DFT results

Formula, Space group, Case, Theory, Remark, Substitution energy [eV]
In4As3Sb, P-4m2, "S substituting for As (site 2 of 2), 1 in 12", r²SCAN+D3(BJ), doubtful, -0.4
Ca2In8Sn, Cmmm, "Ga substituting for In (site 3 of 3), 1 in 24", HSE06, -, 0.2